Calculations on Cs2OsO2Cl4 [C2/m, monoclinic] with r2SCAN yield a mass density of 4.263 g/cc, a mean NN distance of 2.376 Å, a unit-cell edge length a of 11.81 Å, a unit-cell edge length b of 7.207 Å, a c-axis lattice parameter of 5.870 Å and a cell angle beta (conventional cell) of 100.8 degrees.
Calculations on Cu4TiTe4 [I-42m, tetragonal] with PBEsol (remark: doubtful) yield a direction-averaged optical dielectric constant of 13.71, a Tr(κL)/3 at room temperature of 4.788 W/m·K, a κL perpendicular to c at room temperature of 5.082 W/m·K, a κL,c(300 K) of 4.200 W/m·K, an isotopically pure lattice thermal conductivity κ_pure at room temperature, averaged over x, y and z of 4.836 W/m·K and a mean long-wavelength refractive index of 3.703.
Calculations on Sc4PSe3 [Pm-3m] (+2% biaxial strain in the (111) plane) with TM yield a strain energy per atom of 6.141 meV per atom and a mean in-plane stress (negative in compression) of 2.660 GPa.
With r2SCAN, we obtain for SrPbHf2O6 [Imm2, orthorhombic] a polycrystalline transverse sound velocity of 3.091 km s⁻¹ and a θD^el of 428.8 K.
Calculations on In2Al5As4P3 [R3m, rhombohedral] (+0.5% (0001) biaxial strain) with r2SCAN yield a strain energy per atom of 0.597 meV per atom and a mean in-plane stress (negative in compression) of 0.814 GPa.
Calculations on zinc tin nitride (ZnSnN2) [R3m, rhombohedral] with PBEsol (remark: doubtful) yield a κL,c(300 K) of 33.41 W/m·K.
Calculations on Na2TiCrTe4 [P2/m, monoclinic] with MACE-MPA-0 (machine-learned potential) yield a bulk modulus of 32 GPa.
With r²SCAN+rVV10, we obtain for Y2NiAuC [P4/mmm, tetragonal] a cell volume per atom of 18.1 Å^3/atom.
With r2SCAN, we obtain for ScCuOS [P4/nmm, tetragonal] (under 5 GPa pressure) a cell volume per atom of 13.0 Å^3/atom.
Calculations on Sr2LaSi6 [P6/mmm, hexagonal] with PET-OMat-S (machine-learned potential) yield a lowest zone-centre optic mode frequency (negative when imaginary) of -83.72 1/cm.
Calculations on rock-salt ZrN [Fm-3m] (-1.6% biaxial strain in the (111) plane) with PBEsol yield a mean density of states in a window of roughly ±0.2 eV centred on EF of 0.316 states/eV per atom, a mean Fermi velocity ⟨vF⟩ of 10.27 10⁵ m/s and a mean in-plane stress (negative in compression) of -7.178 GPa.
With HISS, we obtain for ScSO [Cmce, orthorhombic] a calculated Eg of 2.06 eV.
With r2SCAN, we obtain for ZrMoN [P4/nmm, tetragonal] (remark: without LO-TO splitting) a highest-frequency Γ mode without LO–TO splitting of 558 1/cm.
Calculations on Mn6SiGe2 [P-62m, hexagonal] with r2SCAN yield a magnetic moment per atom of 2.05 μ_B/atom.
Calculations on ScAgZnAl [F-43m, cubic] (+1% (001) biaxial strain) with HSE06 yield a cell volume per atom of 17.3 Å^3/atom.
With HSE06, we obtain for Al4Ga [I4/m] (on the lattice of Al4Si) a calculated Eg of 0.00 eV.
Calculations on Ti3MoNi2 [P4/mmm, tetragonal] with PBEsol yield a cell volume per atom of 13.9 Å^3/atom.
Calculations on As2O2Se [I4/mmm, tetragonal] with MACE-MPA-0 (machine-learned potential) yield a formation enthalpy of -0.55 eV atom⁻¹.
With DD-r²SCANH, we obtain for Ba2SrMoO6 [Fm-3m, cubic] a calculated Eg of 4.23 eV.
Calculations on ordered RbLaS0.5Se1.5 [P3m1, trigonal] (fixed Cs2La2SSe3 cell) with r2SCAN (remark: without LO-TO splitting) yield a highest-frequency Γ mode without LO–TO splitting of 226 1/cm.
Calculations on ordered Si0.1Ge0.9 [I-4m2, tetragonal] (uniaxially strained by +1.6% along [110]) with r²SCAN+rVV10 yield a calculated direct band gap of 0.523 eV.
With r2SCAN, we obtain for VWSb4 [Cm, monoclinic] a cell volume per atom of 21.2 Å^3/atom.
With LDA, we obtain for ordered BeTe0.5Se0.5 [Cmmm, orthorhombic] a formation enthalpy of -0.50 eV atom⁻¹.
Calculations on Sc2AsTe [P6_3/mmc, hexagonal] (-2% (0001) biaxial strain) with LDA yield a mean density of states in a window of roughly ±0.2 eV centred on EF of 0.500 states/eV per atom, a strain energy per atom of 7.765 meV per atom and a mean in-plane stress (negative in compression) of -2.905 GPa.